PdPtGeSi (Pmc2$_1$, #26), uniaxially strained by +0.8% along [001] by MACE-MPA-0 (machine-learned potential) => average volume per atom 15.8 A^3/atom
Sc3Ga2Al3N8 (P3m1) by r2SCAN meta-GGA => average volume per atom 12.2 A^3/atom
SnSi$_7$ (Pm, #6), +1.5% biaxial strain parallel to (100) by HSE03 => theoretical minimum direct energy gap 0.477 eV
CuIr (P-6m2, #187) by PET-OMat-S (machine-learned potential) => bulk modulus B 222 GPa
RuNbO$_4$ (Cmmm, #65), -1% biaxial strain parallel to (010) by r2SCAN meta-GGA => energy difference ΔE with respect to the unstrained lattice 5.136 meV atom⁻¹, mean in-plane stress (negative in compression) -7.045 GPa
AlGa$_2$N$_3$ (P3m1, #156), ordering with P3m1 symmetry, 17% of pairs unlike by PBE+D3(BJ) (remark: doubtful: it includes the strain energy of another functional's geometry) => ΔE$_f$ -0.86 eV per atom
Y$_2$SbBi (R-3m, #166) by DFT (PBEsol) => ΔE$_f$ -1.08 eV per atom
scheelite-type PbWO4 (I41/a), at 6 GPa by r2SCAN+rVV10 => average electron effective mass 0.97 m0
In2NSb (Pmn21) by DFT (PBE) => electronic density of states near the Fermi level (within about 0.2 eV) 0.206 states/eV per atom
GeSi$_4$C$_5$ (P3m1, #156) by GFN1-xTB (tight binding) => hole effective mass (harmonic mean over directions) 0.965 m0
AlB$_7$N$_8$ (P-6m2, #187) by PBE+D3(BJ) => ΔE$_f$ -1.06 eV per atom
Ga$_5$NP$_3$As (Imm2, #44) by DFT (PBEsol) => bulk modulus B 92 GPa